r²SCAN+U run on Gd2VO5 (C2/c) finished: density ρ = 6.34 g/cm³, E_hull (compound itself excluded from the hull) = 64 meV/atom
r²SCAN+rVV10 run on CrHfO5 (P4/n) finished: cell volume per atom = 13 Å³/atom